{"formula": "2H-MoS2", "sg": "P6_3/mmc, no. 194", "case": "interstitial H next to a missing S atom, 2H polytype, experimental lattice constants, charge state +1", "xc": "DFT (r2SCAN)", "average Bader charge of 3 Mo atoms 2.2 Å from the defect center [e]": 1.20, "Bader partial charge q on one sulfur atom lying 2.9 Å from the defect center [e]": -0.59, "average Bader charge of 6 S atoms 3.1 Å from the defect center [e]": -0.62, "average Bader charge of 3 S atoms 3.8 Å from the defect center [e]": -0.63, "average Bader charge of 2 Mo atoms 3.8 Å from the defect center [e]": 1.25, "average Bader charge of 5 S atoms 4.2 Å from the defect center [e]": -0.59}
{"formula": "zircon-type HfO4Si", "case": "Y substitutional on Hf next to an Y substitutional on Hf, charge-state-specific ground-state geometry", "xc": "hybrid DFT (HSE06)", "remark": "not checked against measurements", "V_rel (q = 0) [Å3]": 18.7}
{"formula": "low-cristobalite SiO2(101) (single-silanol coverage: 4.9 nm⁻²)", "case": "band of the bend of OH bonded to Hf and Si (mixed with the Si-O stretch of O bonded to Hf and Si; 2 modes per cell) at the reacting site after the step O-HfCl3* + MeNH2 → O-HfCl2(NHMe)* + HCl (earlier: HfCl4 binds at O-H and loses Cl as HCl), computational cell 1.6 nm² in area", "xc": "rev-vdW-DF2", "remark": "not checked against measurements; the product may have lower forms", "infrared intensity per cell for polarization perpendicular to the surface [km/mol]": 370}
{"formula": "a-InGaO (In:Ga = 1:1)", "case": "Ga atom (bonded to 4 O; 2.49 Å from the defect) at interstitial H (charge -1; as a hydroxyl; nearest metals Ga at 2.3 Å, Ga at 2.5 Å, In at 2.5 Å, In at 3.2 Å and In at 3.2 Å)", "xc": "LAK on r²SCAN geometries", "remark": "such values missed their lab check; a learned potential made the glass; metals trap two of the electrons, and in HSE06 such forms are almost never as stable as charge +1; includes a lasting rearrangement of the glass", "C_Q(⁷¹Ga) [MHz]": 19.9}
{"formula": "GaP", "case": "Hf substitutional on Ga, charge 0, spin 1/2, about D2 symmetry, nucleus: P with 3 Ga at 2.35 to 2.36 Å and 1 Hf at 2.49 Å, 2.49 Å from the atom with the most spin, mean of 4 alike", "xc": "hybrid DFT (HSE06)", "remark": "the isotropic part lacks core polarization", "isotropic hfcc a(³¹P) [MHz]": -49.2, "axial hyperfine parameter b of phosphorus-31 (with A∥ = a + 2b) [MHz]": 1.84}
{"formula": "ZrCl4 adsorbed on GaN(10-10), with one F on each top Ga and one H on each top N", "case": "coverage 1.01 per nm², reacted: ZrFCl4 (with F from the surface, on F and Ga)", "xc": "rev-vdW-DF2//r²SCAN+rVV10", "remark": "not checked against measurements; other products may be lower", "reactive adsorption energy from the gas (negative if exothermic) [eV]": -1.42}
{"formula": "hexagonal AlCTi2", "sg": "P6_3/mmc, no. 194", "case": "Au diffusion via vacancies, Al-site substitutional–vacancy pair, vacancy also on the Al site", "xc": "DFT (r2SCAN)", "remark": "not checked against measurements; activation energies built on it missed their lab check", "migration energy in the (001) plane [eV]": 0.95, "E_saddle,max (solute hops) − E_min (solute–vacancy pair) [eV]": 0.31}
{"formula": "interstitial O near the a-Al2O3/a-InGa3Zn2O8 interface", "case": "a-Al2O3 side, 3.6 Å from interface 1, nearest neighbors 1 Al and 1 O (q = +1), 4 Al (q = -2)", "xc": "hybrid DFT (HSE06)", "remark": "one site in one model", "net spin magnetic moment in charge state +1 [μ_B]": 1, "distance from the O atom to its nearest bonded neighbour, O, charge state +1 [Å]": 1.301, "IAO partial charge on O (charge state +1) [e]": -0.16, "largest Hirshfeld atomic magnetic moment, on O, in charge state +1 [μ_B]": 0.48}
{"formula": "amorphous 4:1:1 indium-gallium-zinc oxide", "case": "O atom (bonded to 3 In and 1 Ga; to 3 In without the defect; 3.62 Å from the defect) at interstitial H (charge +1; as a hydroxyl; nearest metals Ga at 2.3 Å, Ga at 2.6 Å, In at 2.7 Å, Zn at 3.2 Å and In at 3.2 Å)", "xc": "LAK on r²SCAN geometries", "remark": "such values missed their lab check; a learned potential made the glass", "C_Q (e²qQ/h) of ¹⁷O [MHz]": -1.30}
{"formula": "SiCl4(ads) on (Co,Si)-terminated CoSi(100) with Cl preadsorbed at 6.8 nm⁻²", "case": "slab area 1.17 × 10⁻¹⁴ cm² per cell", "xc": "rev-vdW-DF2", "maximum Cl-Si bond length within the adsorbate [Å]": 2.04}
{"formula": "individual Bi adatom at the Ru(0001) B-step with triangular microfacets", "xc": "r²SCAN+rVV10", "remark": "the slab's magnetism may be an artefact", "E(step foot) − E(terrace) [eV]": -0.554}
{"formula": "a single W adatom on two layers of pseudomorphic Ir on Rh(111)", "xc": "RPBE", "remark": "the same calculation in r2SCAN+rVV10 missed its lab check on metal adatoms; the added element's arrangement is assumed", "E_ads (vs. isolated atom, negative = bound) [eV]": -6.250}
{"formula": "a-GaZnO (Ga:Zn = 1:2)", "case": "Zn atom (bonded to 4 O; 2.45 Å from the defect) at interstitial H (charge -1; as a hydroxyl; nearest metals Zn at 2.4 Å, Zn at 2.5 Å, Zn at 2.6 Å, Zn at 2.6 Å and Ga at 3.2 Å)", "xc": "LAK on r²SCAN geometries", "remark": "such values missed their lab check; a learned potential made the glass; metals trap two of the electrons, and in HSE06 such forms are almost never as stable as charge +1; includes a lasting rearrangement of the glass", "⁶⁷Zn quadrupolar coupling constant C_Q [MHz]": -24.7}
{"formula": "aqueous cleavage of the Si-N bond of SiCl(OH)2-NHSiH3 (a cluster model of nitride with leftover Cl) by OH⁻ with N(CH3)4⁺", "case": "associative route in 1 M pre-associated etchant with 3 extra explicit solvent waters", "xc": "LC-ωPBE-D3(BJ)/SMD//B3LYP-D4", "remark": "this method missed its lab check", "Gibbs free energy of the reactant complex relative to the separated reactants at 25 °C [kJ/mol]": -31.9, "Gibbs free energy of the first transition state (Si-O bond formation and H transfer) relative to the separated reactants at 25 °C [kJ/mol]": 29.0, "Gibbs energy change from the separated reactants to the first intermediate (adduct) at 25 °C [kJ/mol]": -27.6, "Gibbs free energy of the second transition state (H transfer) relative to the separated reactants at 25 °C [kJ/mol]": 36.1, "G_rel of intermediate 2 (adduct, 25 °C, reference: reactants at infinite separation) [kJ/mol]": 11.3, "ΔG‡ for Si-N bond cleavage via TS3 measured from the separated reactants at 25 °C [kJ/mol]": 18.3}
{"formula": "the gas-phase abstraction Al(CH3)2Cl + O → Al(CH2)(CH3)Cl + OH", "xc": "ωB97X-D3(BJ)", "reaction entropy ΔS_r (298 K, 1 bar) [J/(mol K)]": 21.9, "zero-point vibrational energy contribution to the heat of reaction [kJ/mol]": -10.5}
{"formula": "layered hexagonal GaN co-doped with 12.5 cat% Sr and 12.5 cat% Zr, held flat", "case": "fully relaxed Ga36Sr6Zr6N48 supercell, one special quasi-random structure", "xc": "HSE06 on r²SCAN+rVV10 geometries", "remark": "not checked against measurements", "valence band edge relative to the wurtzite VBM, with levels aligned at the anions [eV]": -0.20, "CBM relative to wurtzite CBM (aligned at the anions) [eV]": -0.07}
{"formula": "orthorhombic SiTi", "sg": "Pnma, no. 62", "case": "Bi substitutional on Si", "xc": "RPBE on r²SCAN geometries", "remark": "not checked against measurements", "Bi impurity formation energy, referenced to bulk Bi and bulk Si [eV]": 3.37}
{"formula": "free-standing (100) slab of polar orthorhombic (Pca21) HfO2 with 6 cation layers", "case": "Ps ∥ c, 1×2 supercell, clean faces, 1 Ce-for-Hf substitution(s) per 51 Å², located in the surface cation layer", "xc": "r²SCAN+rVV10", "remark": "not checked against measurements; includes a lasting rearrangement of the host; the k-mesh can miss a band edge", "ionization energy of the surface near the dopants [eV]": 7.28, "ionization potential on the side away from the dopants [eV]": 7.67, "electron affinity (E_vac − E_C), near-dopant face [eV]": 5.38, "E_vac − E_CBM at the far surface [eV]": 5.77, "calculated electronic band gap (counting any surface states) [eV]": 1.90}
{"formula": "α-Al2O3", "case": "interstitial O next to an Y substitutional on Al, charge +2, spin 1, about C1 symmetry, nucleus: O with 3 Al at 1.90 to 2.17 Å, 1 O at 2.08 Å and 1 Y at 2.35 Å, 4.87 Å from the atom with the most spin", "xc": "PBEsol on HSE06 geometries", "¹⁷O Fermi contact term [MHz]": -13.7, "¹⁷O dipolar hyperfine coupling T (A∥ = a_iso + 2T) [MHz]": -35.4, "oxygen-17 quadrupole coupling constant (QCC) [MHz]": -5.61, "net spin within the atom's Voronoi cell [electrons]": 0.445}
{"formula": "cubic Mo", "sg": "Im-3m, no. 229", "case": "mode I cleavage on (210), cleaved between atomic layers spaced 0.70 Å apart", "xc": "r²SCAN+rVV10 on r²SCAN geometries", "remark": "not checked against measurements; r2SCAN probably overstates the clean faces' magnetism", "relaxed cleavage energy (sum over both faces, 1×1 cell) [J/m^2]": 7.41, "sum of the unrelaxed surface energies of the two cleavage faces (γ_1 + γ_2) [J/m^2]": 7.95, "peak cohesive stress in unrelaxed cleavage, approximated by the stress at r2SCAN's peak-stress opening [GPa]": 43.0}
{"formula": "a bilayer of GaSe-type Ga2SSe (S-Ga-Ga-Se from the bottom) on H-MoTe2 in AbA CbbC stacking", "case": "sites lettered from the bottom, anions in capitals, strained to a common lattice", "xc": "HSE06 on r²SCAN+rVV10 geometries", "remark": "not checked against measurements", "absolute K-point VBM position (referenced to the vacuum above) [eV]": -5.033, "layer-resolved VBM weight (layer 1, numbered bottom to top) [%]": 100, "layer-resolved VBM weight (layer 2, numbered bottom to top) [%]": 0.00, "CBM energy at the K point referenced to the top-surface vacuum level [eV]": -3.698, "layer-projected weight of the conduction band minimum (CBM) on layer 1 from the bottom [%]": 100, "layer-projected weight of the conduction band minimum (CBM) on layer 2 from the bottom [%]": 0.00}
{"formula": "gaseous MeSH", "case": "name: methanethiol", "xc": "binary-encounter-Bethe (BEB) theory on G0W0 levels//ωB97X-D3(BJ)", "remark": "not checked against measurements", "position of the maximum in the electron ionisation cross-section [eV]": 66}
{"formula": "amorphous 2:3:1 indium-gallium-zinc oxide", "case": "O atom (bonded to 2 In and 1 Ga; to 1 In and 2 Ga without the defect; 3.22 Å from the defect) at an O vacancy (charge 0; the missing O was bonded to 2 In and 1 Ga; nearest metals Ga at 1.5 Å, In at 2.4 Å, In at 2.5 Å, Zn at 2.9 Å and Ga at 2.9 Å)", "xc": "DFT (r2SCAN)", "remark": "not checked against measurements; a learned potential made the glass; with the core hole its sign may differ", "initial-state chemical shift of the O 1s binding energy from its mean in the defect-free film [eV]": -0.24, "ΔE_B(O 1s, initial state) with respect to the same site in the defect-free cell [eV]": -0.23}
{"formula": "bare Ir(111)", "case": "ordered monolayer of the sulfonic acid C6H6O3S (R-SO3H → RSO3* + ½ H2, R = phenyl), 4.49 molecules per nm², 2 per cell", "xc": "optB88-vdW on rev-vdW-DF2 geometries", "remark": "not checked against measurements; a thicker slab probably binds a little more strongly", "SAM formation energy per molecule vs the unfunctionalized surface and gas-phase precursor (negative if exothermic) [eV]": -1.36}
{"formula": "o-HfO2", "sg": "Pca2_1, no. 29", "case": "interstitial H next to a C substitutional on O, charge 0, spin 1/2, on the O site with 3 Hf at a mean 2.10 Å, about C1 symmetry, nucleus: C with 1 H at 1.10 Å and 3 Hf at 2.14 to 2.29 Å, part of the defect and with the most spin", "xc": "hybrid DFT (HSE06)", "remark": "this charge is never the stable one; the electron may be partly the host's own", "isotropic HFCC for ¹³C [MHz]": 39.3, "dipolar part of the ¹³C hyperfine interaction, (A∥ − A_iso)/2 [MHz]": 62.7, "net spin within the atom's Voronoi cell [electrons]": 0.656, "s contribution to the site's PAW-sphere spin magnetisation [electrons]": 0.018, "net p-electron spin within the atom's projector augmented-wave sphere [electrons]": 0.351}
{"formula": "amorphous Al2SiO5", "case": "one Ne atom", "xc": "r²SCAN on r²SCAN+rVV10 geometries", "remark": "not checked against measurements; a learned potential made the glass; in some cells counted from a lower form of the glass", "overall diffusion barrier along the optimal minimum-energy path (MEP) through the glass, referenced to the lowest-energy site (5-cell median) [eV]": 1.62}
{"formula": "Al(N(CH3)2)3 adsorbed on Al-terminated Ni2Al3(10-11)", "xc": "r²SCAN+rVV10//rev-vdW-DF2", "remark": "the same calculation in rev-vdW-DF2 missed its lab check", "adsorption energy (negative values indicate binding) [eV]": -3.33, "E_form using solid Al and CH4, NH3 and H2 gases as references [eV]": 2.39}
{"formula": "single oxygen vacancy near the interface between (100)-oriented orthorhombic HfO2 and the amorphous Al2O3 beneath it", "case": "0.1 Å from interface 2 in a-Al2O3, coordinated by 2 Al and 2 Hf", "xc": "hybrid DFT (HSE06)", "remark": "one site in one model; shallow levels aren't counted; a lower structure may be missing", "lowest-energy charge state with the Fermi level at the valence-band maximum of orthorhombic HfO2 [e]": 2, "favoured charge state with the Fermi level at the conduction band edge of orthorhombic HfO2 [e]": -2}
{"formula": "H-terminated diamond(100)-(2×1) with one H per dimer atom", "case": "etch step (*C)2(*CH)CH + I(g) → (*C)2(*CH)C• + HI(g) (I• taking H), periodic surface cell, 1.01 nm² in area", "xc": "r²SCAN+rVV10", "remark": "not checked against measurements; the gas has taken charge in one state, which semilocal DFT tends to put too low; without the halogen atom's spin-orbit coupling", "initial-state adsorption energy E_ads (negative values indicate binding) [eV]": -0.58}
{"formula": "cubic AlOs", "sg": "Pm-3m, no. 221", "case": "Fe substitutional on Os", "xc": "optB86b-vdW on r²SCAN geometries", "remark": "not checked against measurements", "Fe impurity formation energy, referenced to bulk Fe and bulk Os [eV]": 0.34}
{"formula": "InP", "case": "Ge substitutional on P, charge 0, spin 1/2, about C1 symmetry, nucleus: P with 4 In at 2.56 to 2.58 Å, 4.19 Å from the atom with the most spin", "xc": "PBEsol on HSE06 geometries", "remark": "sensitive to the k-mesh", "net spin within the atom's Voronoi cell [electrons]": 0.058}
{"formula": "short-circuited Ru(0001)/ZrO2(111)/Ru(0001) capacitor with a polar Pca2_1 film", "case": "6 cation planes thick, hcp Ru strained to fit the film, abrupt single-domain model, polarization counted from cubic fluorite, with 1/2 F added for each outermost cation at its top interface, polarized away from the top interface", "xc": "TASK on r²SCAN+rVV10 geometries", "remark": "the same calculation in HSE06 missed its lab check", "electron barrier height for polarization directed away from the interface [eV]": 1.97, "electron Schottky barrier height with polarization pointing toward the interface [eV]": 2.25, "φ_Bp at the interface where P points from the electrode into the film [eV]": 3.16, "hole barrier height for polarization directed toward the interface [eV]": 2.88}